Task: estimate the HISS result for a regular O atom (as a self-trapping site) near the interface of SiO2 on the polar faces of 4H-SiC (model 3) (1.0 Å into the amorphous SiO2 from interface 1, the Si face, (0001), of 4H-SiC against SiO2, at a site bonded to 2 Si) (remark: one site in one model; shallow levels aren't counted).
Answer: thermodynamically stable charge state over the entire 4H-SiC band gap 0.00 e